Calculations on ScAsS3Se [P1] (in the unit cell of GaAsS3Se) with HSE06 yield a computed band gap of 2.0 eV.

With HSE06, we obtain for Mg4CdS5 [I-4m2] a computed band gap of 3.7 eV.